According to DFT-r2SCAN, a (001)-oriented CoMnGe surface [Pnma, #62] (7.0 Å slab) (remark: doubtful) has a surface energy γ of 2.1 J m⁻².